{"compound": "O6 Ru2 Zr1", "space_group": "Pbcn", "method": "r²SCAN", "volume per atom [Å3/atom]": 11}
{"compound": "Ca1 F5 Y1", "space_group": "P2_1/c", "method": "r2SCAN+U", "volume per atom [Å3/atom]": 13}
{"compound": "Cl3 Pb1 Rb1", "space_group": "Cmcm", "method": "r2SCAN+rVV10", "volume per atom [Å3/atom]": 31}
{"compound": "Hf1 Mg4 N4", "space_group": "C2/m", "method": "r²SCAN", "volume per atom [Å3/atom]": 12}
{"compound": "Hg2 Se1 Te1", "space_group": "Cmmm", "method": "r2SCAN+rVV10", "volume per atom [Å3/atom]": 34}
{"compound": "As1 Ba1 Cu1 Mn1 Te1", "space_group": "P4/nmm", "method": "r2SCAN+rVV10", "volume per atom [Å3/atom]": 24}
{"compound": "AgZnGaSe3", "space_group": "Cm", "method": "r2SCAN+rVV10", "volume per atom [Å3/atom]": 24}
{"compound": "Bi1 F6 Mg1", "space_group": "Fm-3m", "method": "r²SCAN", "volume per atom [Å3/atom]": 17}
{"compound": "Ag1 Ca1 Cl4 Cu1", "space_group": "P4_2/mnm", "method": "r²SCAN", "volume per atom [Å3/atom]": 24}
{"compound": "Ge1 Ni7", "space_group": "Fm-3m", "method": "r²SCAN", "volume per atom [Å3/atom]": 11}
{"compound": "Mn2Fe6H", "space_group": "Fm-3m", "method": "r²SCAN", "volume per atom [Å3/atom]": 11}
{"compound": "CoAlSi", "space_group": "P21/m", "method": "r²SCAN", "volume per atom [Å3/atom]": 13}